| crystal | symmetry | theory | remark | ΔE vs. Pmc21 order [meV per atom] |
|---|---|---|---|---|
| In2AsSb | Cm, monoclinic | HSE12s | doubtful: it includes the strain energy of another functional's geometry | 10.12 |
| MgCdS2 | Cm, monoclinic | PET-OMat-S (machine-learned potential) | - | 1.812 |